Simulation summary

Formula & Symmetry & System & Theory & Remark & Result \\
\hline
diamond (C) & - & substitutional platinum atom, charge -2, spin 1, about C3v symmetry, nucleus: C with 4 C at 1.51 to 1.55 Å, 4.01 Å from the atom with the most spin, mean of 3 alike & HSE06 & the ground state is unsure & carbon-13 contact hyperfine coupling 9.41 MHz; dipolar part of the ¹³C hyperfine interaction, (A∥ − A$_{iso}$)/2 0.82 MHz; net unpaired spin inside the atomic Voronoi polyhedron 0.014 electrons; s-orbital spin population in the atom's PAW sphere 0.003 electrons; atomic p spin population ρ$_p$ (PAW sphere) 0.007 electrons \\
β-Si$_3$N$_4$(0001) with respective NH$_2$ and NH surface densities of 6.0 and 6.0 nm⁻² & - & reaction N-H* + N-Ta(NH2)4* → (N)2Ta(NH2)3* + NH3 (condensation; following N-H* + TaCl5 → N-TaCl4* + HCl and then N-TaCl4* + NH3 → N-TaCl3(NH2)* + HCl and then N-TaCl3(NH2)* + NH3 → N-TaCl2(NH2)2* + HCl and then N-TaCl2(NH2)2* + NH3 → N-TaCl(NH2)3* + HCl and then N-TaCl(NH2)3* + NH3 → N-Ta(NH2)4* + HCl; the grafted Ta is bonded to one NH of the surface), 1.50 nm² cell & HSE06-D3(BJ)//r²SCAN+rVV10 & - & computed initial band gap E$_g$ of the thin slab with its surface states 4.11 eV; slab HOMO energy vs. vacuum before reaction -4.96 eV; lowest unoccupied orbital energy of the unreacted slab on the vacuum scale -0.85 eV \\
amorphous In-Ga-Zn-O (In:Ga:Zn = 2:3:1) & - & O atom (bonded to 2 In and 1 Zn; 3.67 Å from the defect) at an O vacancy holding two H (charge +2; as one H on metal and a hydroxyl; the missing O was bonded to 1 In, 2 Ga and 1 Zn; nearest metals Ga at 1.8 Å, Ga at 2.3 Å, In at 2.4 Å, Zn at 2.8 Å and Ga at 3.4 Å) & r2SCAN & such values missed their lab check; a learned potential made the glass & electric quadrupole coupling constant C_Q of the O-17 nucleus 7.12 MHz; quadrupole asymmetry parameter η 0.63 \\
amorphous In-Zn oxide (In:Zn = 1:2) & - & H atom (neighbours Zn at 1.65 Å (which has 4 O), In at 1.85 Å (4 O); nearest O at 2.57 and 2.69 Å) at an O vacancy with one H 2.4 Å away (charge 0; as H on metal; the missing O was bonded to 2 In and 1 Zn; the metals nearest to the vacant site are In at 1.8 Å, Zn at 1.8 Å, In at 2.4 Å, In at 3.1 Å and Zn at 3.7 Å) & HSE06 on r²SCAN geometries & a learned potential made the glass; this form is never the stable one in HSE06 & s-orbital spin population in the atom's PAW sphere 0.004 electrons \\
Ti & No. 194 & sulfur in an interstitial position, most stable site, S next to 6 Ti, S taken from H2S with release of H2 & RPBE on rescaled r²SCAN geometries & not checked against measurements & E$_{sol}$ (no ZPE) -1.33 eV; solution energy including r2SCAN zero-point energy -1.39 eV \\
4H-SiC & No. 186 & scandium substitutional on silicon paired with a phosphorus substitutional on carbon, 4H polytype, charge +1, spin 1/2, on the quasi-cubic site of C and the quasi-cubic site of Si, about Cs symmetry, nucleus: C with 4 Si at 1.87 to 1.90 Å, 2.77 Å from the atom with the most spin, mean of 2 alike & DD-PBE0 on HSE06 geometries & - & carbon-13 contact hyperfine coupling 15.5 MHz; dipolar part of the ¹³C hyperfine interaction, (A∥ − A$_{iso}$)/2 7.72 MHz; net unpaired spin inside the atomic Voronoi polyhedron 0.070 electrons \\
transition state of the gas-phase reaction HfCp2Cl2 + Si(NH2)4 → Hf(NH2)CpCl2 + Si(NH2)3(cyclo[CHCHCHCHCH]) & - & singlet path; second reactant: a molecular model of an amino group; surface modeled: silicon nitride & ωB97X-D3(BJ) & another of the model's groups binds in the highest saddle, which may lie too low & r(Si–C) for the bond being formed 2.43 Å; Mayer bond index for the forming Si-C bond 0.37 \\
amorphous In-Ga-Zn-O (In:Ga:Zn = 5:1:3) & - & O atom (bonded to 2 In and 2 Zn at 2.04 to 2.14 Å), defect-free, quenched sample 6 & HSE06 on r²SCAN geometries & such values missed their lab check; a learned potential made the glass & electric quadrupole coupling constant C_Q of the O-17 nucleus 4.61 MHz \\
amorphous In-Ga-Zn-O (In:Ga:Zn = 2:1:1) & - & O atom (bonded to 4 In; 3.30 Å from the defect) at an O vacancy (charge +2; the missing O was bonded to 2 In and 1 Ga; nearest metals In at 2.0 Å, In at 2.3 Å, Ga at 2.5 Å, In at 3.1 Å and In at 3.4 Å) & r2SCAN & such values missed their lab check; a learned potential made the glass; includes a lasting rearrangement of the glass & electric quadrupole coupling constant C_Q of the O-17 nucleus 1.89 MHz; quadrupole asymmetry parameter η 0.82 \\
amorphous In-Ga-Zn-O (In:Ga:Zn = 1:3:6) & - & O atom (neighbours Ga at 1.86 Å (which has 4 O), Ga at 1.88 Å (4 O), Zn at 1.90 Å (4 O)), defect-free, quenched sample 5, 1 eV broadening, energy scale calibrated to ZnO's measured peak & r²SCAN with half a core hole & not checked against measurements; a learned potential made the glass & oxygen K-edge photoabsorption cross section at peak 1 of 2 1.39 Mb; oxygen K-edge photoabsorption cross section at peak 2 of 2 0.47 Mb \\
gas-phase reaction Ru(C2H5)Cp(CO)2 + Si(CH3)(OSiH3)3 → Ru(C2H5)(CH3)(CO)2 + Si(OSiH3)3(cyclo[CHCHCHCHCH]) & - & second reactant: a molecular model of a methyl; surface modeled: a low-k organosilicate & ωB97M-V//ωB97X-D3(BJ) & another of the model's groups binds in the highest saddle, which may lie too low & κ$_{Eckart}$ (highest TS, 100 °C) 1.1; κ$_{Eckart}$ (highest TS, 200 °C) 1.1; κ$_{Eckart}$ (highest TS, 300 °C) 1; κ$_{Eckart}$ (highest TS, 400 °C) 1 \\
clean AlN(10$\bar{1}$0) surface & - & Xe atom (bonded to Al of the surface) of reacted XeF2 (split into Xe (on Al) and 2 × F (on Al)), coverage 1.08 per nm² & PBEsol ΔSCF on r²SCAN+rVV10 geometries & not checked against measurements; other products may be lower & Xe 3d5/2 CLS relative to Xe coordinated to 2 F in an isolated XeF$_2$ molecule -3.99 eV \\